At the optB86b-vdW on r2SCAN geometries level, dissolved Ta in Al₃Ni₂ (space group P3̄m1, no. 164) (rich limits from the elemental reference phases or the onset of spontaneous vacancy formation, neglecting secondary compound phases) (remark: the same calculation in r2SCAN missed its lab check) shows an equilibrium activation energy Q for diffusion via Al vacancies in the Ni-rich limit, measured from its lowest-energy site of 2.52 eV and an equilibrium activation energy for diffusion by the Al vacancy mechanism, relative to its most stable site (Al-rich limit) of 3.55 eV.
According to HSE06 hybrid DFT, P42/nmc tetragonal Hf₀.₅Zr₀.₅O₂, Ag on 6.25% of cation sites, compensating O vacancies on 4.69% of O sites (fully relaxed, single Hf₁₅Zr₁₅Ag₂O₆₁ SQS) (remark: not checked against measurements; the tetragonal cell is distorted, and is tetragonal only on average) has a theoretical electronic band gap (counting any defect levels) of 4.76 eV.
According to r2SCAN+rVV10//rev-vdW-DF2, c-C(CH₃)N(CH₃)SiN(CH₃)/Ni(111) (remark: the same calculation in rev-vdW-DF2 missed its lab check) has a formation energy with CH₄(g), NH₃(g), SiH₄(g) and H₂(g) as reference species of 3.02 eV.
According to r2SCAN+rVV10, the band of the bend of OH bonded to two Hf (the 3rd highest in wavenumber of 5 such; 2 modes per cell) at the reacting site before the step O-H* + RuCp2 → O-Ru(C5H5)* + CpH on hydroxylated (1̄11)-oriented monoclinic HfO₂ surface with 2.3 × 10¹⁴ terminal and 2.3 × 10¹⁴ bridging OH per cm² (computational cell 1.3 nm² in area) (remark: such values missed their lab check in r2SCAN+rVV10) has a harmonic wavenumber of the lowest mode in the band of 824 1/cm and a harmonic wave number of the uppermost mode in the band of 838 1/cm.
At the HSE06 hybrid DFT level, Co_Sn in inverse spinel SnZn₂O₄ (space group P4₁22, no. 91) (remark: a charge may not be stable; this method missed its lab check on levels) shows a zero-phonon transition energy for electron capture by the q = 0 defect of 1.72 eV, a reorganization energy for electron capture by the q = 0 defect of 0.68 eV, a mean phonon energy ħω for electron capture at q = 0 of 68 meV, a lower bound on the HR factor for electron capture at charge 0 of 10.0, a classical electron capture barrier ΔE_b (initial charge 0) of 0.39 eV and a luminescence band maximum for radiative capture of an electron by the defect with charge 0 of 1.04 eV.
At the PBEsol on HSE06 geometries level, the Hf_In–Mg_In pair in bixbyite In₂O₃ (space group Ia3̄, no. 206) (charge +1, spin 1/2, on the In site with 6 O at a mean 2.18 Å and the In site with 6 O at a mean 2.19 Å, about C1 symmetry, nucleus: Hf with 6 O at 2.04 to 2.18 Å, part of the defect, 4.98 Å from the atom with the most spin) (remark: the isotropic part lacks core polarization) shows a Hf-177 isotropic HFCC of 0.06 MHz and a ¹⁷⁷Hf dipolar HFC A_dip (A∥ = A_iso + 2A_dip) of 0.06 MHz.
According to HSE06-D3(BJ)//r2SCAN+rVV10, the ligand transfer F* + NbCl5 → Cl* + NbFCl4, which hands Cl to the added Al atom (originally bonded to 5 F) on defective α-AlF₃(011̄2) surface with one AlF₃ added as an ad-unit (periodic surface cell, 1.92 nm² in area) (remark: r2SCAN+rVV10 missed its lab check on barriers; a higher saddle may lie on the way; a lower path may exist; a more strongly bound state lies off this path; the barrier may be largely the molecule's release from another site) has a largest cumulative energy rise from any state to a later one on the reaction and desorption pathway of 1.83 eV.
At the r2SCAN on HSE06 geometries level, the S_C–Ti_Si pair in 4H-SiC (4H polytype, charge 0, spin 1, on the quasi-cubic site of C and the quasi-cubic site of Si, about C3v symmetry, nucleus: Si with 3 C at 1.84 to 1.86 Å and 1 S at 2.16 Å, 3.73 Å from the atom with the most spin, mean of 3 alike) shows an atomic spin population (Voronoi partitioning) of 0.039 electrons.
According to HISS + one-dimensional multiphonon theory with HSE06 coupling, Os_Ti in rutile TiO₂ (spin state with total moment 2 μB for defect charge 0 and 1 μB for defect charge -1) (remark: depends on the cell's size; from an extrapolated curve; such values missed their lab check badly, and real capture can be far faster) has a direct NMP electron capture cross section, 300 K, charge state 0 of 3.3e-17 cm².
At the r2SCAN on HSE06 geometries level, the As_Si–S_Si pair in Si (charge 0, spin 1/2, about Cs symmetry, nucleus: Si with 4 Si at 2.36 to 2.37 Å, 5.88 Å from the atom with the most spin, mean of 2 alike) (remark: the cell is far too small for this state; the isotropic part lacks core polarization) shows an isotropic hyperfine constant a(²⁹Si) of -19.1 MHz and a ²⁹Si dipolar hyperfine coupling T (A∥ = a_iso + 2T) of -0.51 MHz.
At the PBEsol + transition-state theory with r2SCAN vibrations level, ReAl₆ (space group Cmcm, no. 63) (Al excess of 0.2 at.%) (remark: the same calculation in r2SCAN missed its lab check on diffusion in compounds; a lower path may exist) shows an activation energy for net-transport (non-tracer) diffusion of Al along the c axis at 300 °C of 1.58 eV, a log₁₀(D_c / cm² s⁻¹) for net Al transport at 100 °C (non-tracer) of -23.4, a log₁₀(D_c / cm² s⁻¹) for net Al transport at 300 °C (non-tracer) of -16.0 and a log₁₀(D_c / cm² s⁻¹) for net Al transport at 400 °C (non-tracer) of -13.9.
At the PBEsol + Kubo-Greenwood level, randomly placed Co atoms on Ti sites in TiSi₂ (space group Fddd, no. 70) (concentration 36% on the titanium sublattice, 11.9 per 100 sites overall, frozen ions, orientationally averaged) shows a residual electrical resistivity of 222 μΩ·cm and a specific residual resistivity of the defects ρ_0/c of 19 μΩ cm per % of sites.
At the harmonic transition-state theory on rev-vdW-DF2 level, Hf(HF)NF* → HfNF* + HF* on Hf/N-terminated HfN(100) (remark: this method missed its lab check on barriers; freeing the products takes more than this barrier; a reactant or product has no intact minimum) shows a log10 of the forward rate constant in s⁻¹ at 200 °C of 8.9, a log10 of the forward rate constant in s⁻¹ at 300 °C of 9.6 and a log10 of the forward rate constant in s⁻¹ at 400 °C of 10.1.
According to r2SCAN+rVV10//rev-vdW-DF2, the reaction CH3OH* → CH3* + OH* on Ru(0001) precovered with 1.3 hfac per nm² (1.59 nm² cell, hfac: hexafluoroacetylacetonate) (remark: the same calculation in rev-vdW-DF2 missed its lab check on clean surfaces' barriers; the barrier may be too high, as the path starts above the reactants' lowest state) has a transition-state energy relative to the adsorbed reactant of 2.20 eV, a reverse activation barrier from the separately adsorbed products of 3.04 eV and an apparent activation energy relative to the gas-phase reactant of 0.85 eV.
According to RPBE, Te diffusion along the coincidence interface between Rh (111) and the Al-terminated (0001) face of α-Al₂O₃ (coincidence-site match of 3:1 surface cells, θ = 30°, Al₂O₃ strain -2.2%, -2.2%) (remark: the same calculation in r2SCAN missed its lab check; an idealized interface; the cell's two interfaces act on each other across the thin layer) has a segregation energy relative to the most stable site in bulk Rh (negative = favourable) of -0.88 eV.
According to harmonic transition-state theory on rev-vdW-DF2, the surface step Ir(cyclo[CCH₂CH₂CHCHCH₂CH₂CH])(C5H4Et)* → Ir(C5H4Et)* + cyclo[CCH₂CH₂CHCHCH₂CH₂CH]* on Ir(100) (remark: this method missed its lab check on barriers; an adsorbate's ring lies on the surface, and has nearly left its metal; the saddle has no imaginary mode on a rigid slab; the barrier may be too low, as DFT didn't follow the whole path) has a log10 of the forward rate constant in s⁻¹ at 200 °C of 2.0, a log10 of the forward rate constant in s⁻¹ at 300 °C of 3.8 and a log10 of the forward rate constant in s⁻¹ at 400 °C of 5.2.
At the r2SCAN on HSE06 geometries level, the Si_Hf–Si_Hf pair in zircon-type HfSiO₄ (charge +2, spin 1, about C1 symmetry, nucleus: O with 1 Si at 1.59 Å and 1 Hf at 2.08 Å, 3.07 Å from the atom with the most spin) shows a ¹⁷O NQCC of -3.08 MHz and an atomic spin population (Voronoi partitioning) of 0.045 electrons.
According to LC-ωPBE-D3(BJ)/SMD//B3LYP-D4, HF attack on a Si(OH)₂F-OSiH₃ cluster representing SiO₂ with Si–O bond rupture in aqueous medium (6 extra explicit H2O, [etchant] = 1 M, associative pathway) (remark: this method missed its lab check; the change with temperature is unreliable) has a base-10 logarithm of the per-bond Eyring rate in s⁻¹ at 80 °C and an etchant concentration of 1 mol L⁻¹ of 5.0.
According to r2SCAN+rVV10, a cluster of 2 Mg atoms on the bare TaC(100) surface (lowest-energy structure lying parallel to the surface) has a smallest Mg-Mg separation within the cluster of 3.02 Å, a minimum distance to surface C atoms of 2.18 Å, a μ_spin(cluster), Hirshfeld of 0.0 Bohr magnetons and an adhesion energy of the cluster to the support, without cluster relaxation energy (positive = attractive) of 3.24 eV.
According to binary-encounter-Bethe (BEB) theory on G0W0 levels//ωB97X-D3(BJ), gaseous Nb(O)HEt2 (name: diethylhydridooxoniobium) (remark: not checked against measurements) has a σ_ion (total, electron impact, 70 eV) of 19.6 Å², a σ_ion (total, electron impact, 100 eV) of 19.0 Å², a σ_ion (total, electron impact, 200 eV) of 15.1 Å², a σ_ion (total, electron impact, 500 eV) of 8.84 Å² and a σ_ion (total, electron impact, 1000 eV) of 5.36 Å².
According to HSE06 hybrid DFT, Zr_Al in AlN (charge 0, spin 1/2, about Cs symmetry, nucleus: Al with 4 N at 1.85 to 1.90 Å, 3.25 Å from the atom with the most spin, mean of 2 alike) (remark: the isotropic part lacks core polarization) has an isotropic hyperfine parameter a for ²⁷Al of 5.31 MHz and a ²⁷Al anisotropic hyperfine constant b (A∥ = a + 2b) of 0.73 MHz.
At the RPBE level, a near-interface Ga dangling bond backed by three N, SiO₂ on the polar faces of Al₀.₂₅Ga₀.₇₅N (0.6 Å into the Al0.25Ga0.75N from interface 1, the metal face, (0001), of Al0.25Ga0.75N against SiO2, total charge 0, reaction: among the atoms of Ga-H + HCl, a step that breaks Ga-O, Ga-H and Cl-H and forms Al-Cl and H-H) (remark: one path at one site in one model; a more direct path may be much lower; an end point may not be fully relaxed; may include a change elsewhere in the stack; more than one step, with one saddle converged; not checked against measurements) shows a transition-state energy E_TS referenced to the isolated neutral passivated dangling bond and HCl(g) of 1.74 eV.
According to PBEsol on HSE06 geometries, N on O's site next to Si on La's site in hexagonal La2O3 (space group P-3m1) (charge -1, spin 1/2, on the O site with 4 La at a mean 2.39 Å, about C1 symmetry, nucleus: La with 7 O at 2.40 to 2.91 Å, 3.81 Å from the atom with the most spin) (remark: this charge is never the stable one; the cell is far too small for this state) has an atomic spin population (Voronoi partitioning) of 0.117 electrons.
At the r2SCAN+rVV10//rev-vdW-DF2 level, the reaction Ti(N(CH3)2)2Cl2* → Ti(N(CH3)2)2Cl* + Cl* on Si/Ti-terminated Ti5Si3(0001) (remark: the same calculation in rev-vdW-DF2 missed its lab check; run without spin, with rev-vdW-DF2's change with spin added; the program warned about an electronic state; the barrier may be far too high, as the path may not begin at the reactant's lowest pose; it probably has a faster way to split) shows a transition-state energy relative to the adsorbed reactant of 0.58 eV and an apparent activation energy relative to the gas-phase reactant of -3.09 eV.
At the CCSD(T)//ωB97X-D3(BJ) level, gaseous TeCl(NMe2) (name: chloro(dimethylamido)tellurium) (remark: not checked against measurements; the ion is at best metastable) shows an IE_ad of 7.90 eV.
According to r2SCAN+rVV10, a free-standing (10-10) film of 6 cation layers cut from wurtzite (P63mc) GaN (2×1 cell, bare, doped with 1 Y for Ga per 33 Å² cell, dopants in the second cation layer) (remark: not checked against measurements) has an average effective coordination number of Y of 3.9, a mean Y–ligand bond length of 2.233 Å, an average Bader charge on the yttrium atoms of 2.00 e and a mean Δ(bond vector) far from dopants of 0.01 Å.
According to r2SCAN on r2SCAN+rVV10 geometries, a free-standing (1̄11) slab of monoclinic (P21/c) Hf₀.₅Zr₀.₅O₂ with 6 cation layers (Hf and Zr in alternate planes, with 2 H2O taken up on each face, doped with 2 Gd for Hf and 1 O vacancy per 44 Å² cell, dopants in the outermost cation layer at the face with the higher vacuum level before doping) (remark: not checked against measurements) has an energy to dissolve cubic bixbyite Gd₂O₃ in the host and precipitate monoclinic HfO₂ of -0.181 eV per Gd.
At the r2SCAN+rVV10 level, the reaction O-H* + SiCl4 + NMe3 → O-SiCl3* + NMe3·HCl (first ligand exchange) on (101) face of α-cristobalite (SiO₂) bearing 4.9 single silanols (≡Si–OH) per square nanometre (simulation box cross-sectional area: 1.63 nm2) shows a theoretical thin-slab E_g including surface states prior to reaction of 6.71 eV and a theoretical E_gap (thin slab, incl. surface states, after reaction, any gas product removed) of 6.47 eV.
According to r2SCAN+rVV10, a Cl atom (in Cl3Ta; bonded to Ta; accepting an H bond from N; Cl-Ta 2.51 Å) of the adsorbed product of the step N-TaCl4* + H → N-TaCl3* + HCl (earlier: TaCl5 binds at N-H and loses Cl as HCl) on θ-TaN(0001), with a full layer of NH in the places of the next N (θ = 1.12 nm⁻²) (remark: an idealized termination; the program warned about the relaxation's electronic state; the product may have lower forms) has a length of the hydrogen bond accepted from nitrogen, measured between H and the acceptor of 2.28 Å and a height z (z = 0 at the top heavy atom of the adsorbate-free surface) of 2.8 Å.
At the r2SCAN meta-GGA level, Mn on Al's site at the antiphase boundary on (112) in NiAl (space group Pm-3m) (with a shift of 1/2[11-1]) (remark: this method probably overstates the magnetism) shows a magnetic moment of the manganese atom on the lattice site closest to the fault of 3.63 Bohr magnetons and a magnetic moment of Mn far from the fault of 3.66 Bohr magnetons.
According to PBE0-D3(BJ)/SMD//B3LYP-D4, wet OH⁻ etch of the Si-B bond of SiF₃-BH₃⁻ (boron-doped Si cluster) (3 extra explicit H2O, [etchant] = 1 M, associative pathway) (remark: this method missed its lab check; continuum solvation is poor at so high a charge) has a Gibbs free energy of activation ΔG‡ at 25 °C for the greatest climb from the reactants or any previously reached minimum of 112.7 kJ/mol and a base-10 logarithm of the per-bond Eyring rate in s⁻¹ at 25 °C and an etchant concentration of 1 mol L⁻¹ of -7.0.
At the r2SCAN meta-GGA level, As-site-doped AlAs (F-43m) with 3.4×10²⁰ Se atoms per cm³ (1.56% of that sublattice) (neutral dopants arranged periodically, fixed undoped r2SCAN cell, without spin-orbit interaction) (remark: the same calculation in HSE06 missed its lab check) shows a rigid-band electron optical effective mass of the undoped host at equal carrier density of 0.376 m_e and an unscreened plasma frequency ħω_p (rigid-band model of the undoped host, same electron density) of 1.12 eV.